DFT results

optB86b-vdW gives the point defect Cl_S in trigonal Pb3S2Se (P-3m1) (1 in 8) a computed gap between the highest occupied and lowest unoccupied levels of 0.000 eV. DFT-LDA predicts that Zn substituting for Ga in In3GaSe3S (P3m1) (1 in 4) (remark: doubtful: the moment doesn't fit the electron count, so bands are partly filled on this k-mesh) has a computed gap between the highest occupied and lowest unoccupied levels of 0.000 eV. DFT (PBEsol) predicts that Si substituting for As (site 2 of 5) in In3Ga3As5Sb (Cm) (1 in 15) has a computed gap between the highest occupied and lowest unoccupied levels of 0.000 eV. DFT (PBE) gives shandite Co3InSnS2 a computed gap between the highest occupied and lowest unoccupied levels of 0.192 eV and a computed max. energy gap near EF of 0.209 eV. PBEsol+D3(BJ) predicts that a neutral Ga interstitial in Ga2AlAs2Sb (Cm) (36-atom cell) has a computed gap between the highest occupied and lowest unoccupied levels of 0.000 eV. HSE06 hybrid DFT predicts that trigonal InGaAsSb (P3m1) (remark: doubtful: the step to a band edge, which was taken from another method's bands, may not hold here) has a computed gap between the highest occupied and lowest unoccupied levels of 0.000 eV. DFT (PBEsol) gives the point defect Cl_Se (site 1 of 2) in hexagonal tungsten sulfoselenide (P-6m2) (25% Cl) a computed gap between the highest occupied and lowest unoccupied levels of 0.000 eV. DFT-LDA predicts that the point defect Sn_As in cubic Si3As4 (P-43m) (1 in 16) has a computed gap between the highest occupied and lowest unoccupied levels of 0.000 eV.